Computed values

r2SCAN+U run on Ce6Cu2ZrO16 (space group Fddd, no. 70) finished: E_f = -3.26 eV per atom
HSE06 hybrid DFT run on CdI2-type magnesium chloride finished: theoretical E_g = 6.99 eV; vs measured: MgCl2 (R-3m): band gap 9.2 eV
r2SCAN meta-GGA run on Ni4Mn3ScTi8O24 (space group R3, no. 146) (remark: the magnetic order is undecided) finished: site magnetic moment (max.) = 4.03 μB, saturation magnetic polarisation J_s = 0.06 T, magnitude of the spin polarization at the Fermi level = 100 %, energy of the lowest non-ferromagnetic order relative to the ferromagnetic state = -2 meV per magnetic atom
r2SCAN meta-GGA run on LuZr3N4 (space group Pm-3m) finished: cell volume per atom = 12.3 A^3/atom
r2SCAN meta-GGA run on Ba2SrAs2 (space group P21/c), (011) surface finished: surface energy σ = 0.44 J m⁻²
r2SCAN meta-GGA run on TlV3O6 (space group P21/m, no. 11) finished: E_f = -2.32 eV per atom
r2SCAN meta-GGA run on Ni18Ge7Si2 (space group R3m, no. 160), C_i defect finished: binding energy of an extra carbon atom to the host lattice = -2.97 eV, relaxation volume Ω_rel of an interstitial carbon atom = 7.7 Å^3, change in total magnetization of the cell upon insertion of one C atom = 0.00 μB
DFT (PBEsol) run on TaMo2C3 (space group P63/mmc, no. 194) finished: shear modulus of elasticity = 212 GPa, E = 532 GPa
r2SCAN meta-GGA run on Pr2GaIrO6 (space group P21/c, no. 14) finished: cell volume per atom = 12.2 A^3/atom
r2SCAN meta-GGA run on YTiGe (space group P4/nmm) finished: theoretical density = 5.50 g/cm^3, decomposition energy (negative if stable) = -52 meV per atom, energy of cohesion = 5.04 eV per atom, N(E_F) = 0.37 per eV per atom
r2SCAN+rVV10 run on SbTe2 (space group C2/m) finished: cell volume per atom = 35.5 A^3/atom
RPBE run on InSn2S6 (space group P-3m1, no. 164) (remark: on (0001)) finished: E_pzc from RPBE = 1.50 V, C_dl (RPBE) = 8.4 μF/cm²
RPBE run on (1 1 0) LuRuAl surface (space group Cmcm, no. 63) (remark: on (110), next to Al and Lu) finished: DFT-RPBE energy of side-by-side N2 dissociation products = -1.83 eV
r2SCAN+rVV10 run on (1 0 1) ordered RhCd0.125Zn0.875Sb surface (space group Immm, no. 71) finished: surface energy σ = 1.12 J m⁻²
r2SCAN+rVV10 run on (10-10) CdTe3 surface (space group P-3m1, no. 164) (remark: perhaps lowered by a distortion) finished: surface energy σ = 0.10 J m⁻²
r2SCAN meta-GGA run on AuIn (space group Fm-3m, no. 225) finished: cell volume per atom = 22.9 A^3/atom